Calculated properties

DFT-PBEsol gives barium hexafluorosilicate(112̄0) (R3̄m) (d_slab = 10.8 Å) an ionization potential of 8.73 eV.
hybrid DFT (HSE06) gives Ca2Ga2O5 (Ima2) a lattice constant a of 14.58 Å, a lattice constant b of 5.577 Å and a lattice constant c of 5.361 Å.
DFT-PBEsol predicts that the (001) surface of ErS (Fm-3m) (10.9 Å film) (remark: not the ground state; doubtful: the cells may be in different spin or electronic states, so their differences needn't come from the stated change) has a density of states within about 0.2 eV of the Fermi level of 3.381 states/eV per atom.
hybrid DFT (HSE06) predicts that Sc₃RuCo₂Sn₃(101̄0) (P6̄2m) (d_slab = 19.2 Å) has a density of states within about 0.2 eV of the Fermi level of 0.227 states/eV per atom, a spin polarisation near the Fermi level of 43.51 % and a largest spin moment on one atom of 1.711 μB.
PBEsol+D3 gives a Si(Sb) center (site 2 of 4) in Ga₅AlAs₂Sb₄ (Pm) (12.5% Si doping) a theoretical gap between filled and empty levels of 0.000 eV.
hybrid DFT (HSE06) gives a neutral V(Ga) center (site 1 of 2) in Ga₃AlN₄ (Pmm2) (pure-element reservoirs, 32-atom supercell) a formation energy of 7.80 eV.
DFT (r2SCAN) gives Mo₂GeSi₃(110) (P4mm) (d_slab = 4.6 Å) a work function of 4.22 eV.
r2SCAN+D4 gives a two-dimensional (2D) nanosheet of thiodithiazyl dichloride (P2₁) (2-layer slab) a mean electron effective mass of 0.96 electron masses.
hybrid DFT (HSE06) predicts that Ti₃ZnAl₂ (P4/mmm) (remark: doubtful: it includes the strain energy of another functional's geometry) has a formation energy of -0.35 eV per atom.
DFT-PBEsol predicts that Ti₃Ta(100) (Imm2) (d_slab = 4.2 Å) has a density of states within about 0.2 eV of the Fermi level of 1.532 states/eV per atom.
HSEsol predicts that Ca₄YSe₅ (I4/m) has a density of states within about 0.4 eV of the Fermi level of 0.209 states/eV per atom.
DFT (r2SCAN) gives Pd₆AuSb₂ (C2/m) a shortest distance between two atoms of 2.691 Å.
vdW-DF3-opt2 predicts that BaRuP(101) (P4/nmm) (d_slab = 14.9 Å) has a work function of 3.39 eV.
DFT (r2SCAN) gives K2SiAsP (Ima2) a transverse speed of sound in a polycrystal of 2.292 km/s and an elastic Debye temperature of 249.2 K.
r2SCAN+rVV10 gives Ca2MgRh3 (P63/mmc) a formation energy of -0.40 eV per atom.
PBEsol+DMFT predicts that the (001) surface of Co4Pt3 (I4/mmm) (12.5 Å film) has a largest lasting moment of a d shell in the paramagnet of 1.267 μB, a largest instantaneous moment of a d shell of 1.786 μB and a mass enhancement of the quasiparticles of 3.021.
HISS gives Cs₂IrOCl₅(001) (Cmcm) (d_slab = 17.3 Å) an electron affinity of 4.50 eV.
HISS gives ScCu₃Ga₂(101̄0) (P6₃/mmc) (d_slab = 7.2 Å) a theoretical band gap of 0.00 eV.
DFT (r2SCAN) gives a Cr(Mn) center in MnPt₃ (P6₃/mmc) (16.7% Cr doping) (remark: doubtful: the cell isn't fully relaxed) a density of states within about 0.4 eV of the Fermi level of 0.873 states/eV per atom, a spin polarisation near the Fermi level of 20.63 %, a net spin moment of the cell of 27.28 μB and a largest spin moment on one atom of 4.091 μB.
hybrid DFT (HSE06) predicts that a neutral I(Na) center (site 1 of 2) in RbNa₄I₅ (C2/m) (30-atom simulation cell) has a theoretical gap between filled and empty levels of 2.315 eV.
hybrid DFT (HSE06) predicts that a Fe(Al) center in cubic titanium trialuminide (1 out of 24) has a density of states within about 0.4 eV of the Fermi level of 0.393 states/eV per atom, a spin polarisation near the Fermi level of -2.34 % and a largest spin moment on one atom of 2.881 μB.
r2SCAN-L predicts that a Pt(Be) center in orthorhombic beryllium silicon nitride (1 out of 8) (remark: doubtful: it includes the strain energy of another functional's geometry) has a substitution energy of 7.54 eV.
hybrid DFT (HSE06) predicts that silver nickelate(001) (C2/c) (d_slab = 7.4 Å) (remark: doubtful: it includes the strain energy of another functional's geometry) has a surface energy of 0.40 J/m².
r2SCAN+SOC gives the (101) surface of La5Ga4Al (P4/mmm) (10.9 Å film) (remark: doubtful: it includes the strain energy of another functional's geometry) a surface energy of 1.12 J/m².